Computed values

SnPb₄S₄Se in R-3m by GAM (remark: doubtful) → hole conductivity effective mass (directional harmonic mean) 0.188 m_e